Computed values

| Compound | Space group | System | Functional | Remark | Result |
|---|---|---|---|---|---|
| Sr2AlNbO6 | Fm-3m | Ti on Nb's site | r2SCAN with HSE06 band edges | - | zero phonon line (electron capture at charge 0) 3.74 eV; relaxation energy (electron capture at charge 0) 0.94 eV; mean phonon energy (electron capture at charge 0) 61 meV; lower bound on the Huang Rhys factor (electron capture at charge 0) 15.3; classical barrier to nonradiative capture (electron capture at charge 0) 2.08 eV; emission peak if radiative (electron capture at charge 0) 2.80 eV |
| La3NbO4Se2F2 | Pnma, #62 | fluorine vacancy, direct coordinates 0.06 0.25 0.83, Wyckoff symbol 4c | r2SCAN with HSE06 band edges | further charges may be stable; By its imaginary polar vibration the perfect crystal would distort at 0 K, and these numbers are for the undistorted form | transition level above valence band (+1/0) 2.14 eV; transition level below conduction band (+1/0) 0.52 eV |